[r2SCAN meta-GGA] ScTi2Al4 [I4/mmm], neutral Ti vacancy, 28-atom cell: mean density of states in a window of roughly ±0.4 eV centred on EF = 0.804 states/eV per atom
[DFT (PBEsol)] ZnCu₆Ni [P4/mmm], silver-on-copper substitution (Ag_Cu) (site 1 of 2), 1 in every 24 substituted: mean density of states in a window of roughly ±0.4 eV centred on EF = 0.369 states/eV per atom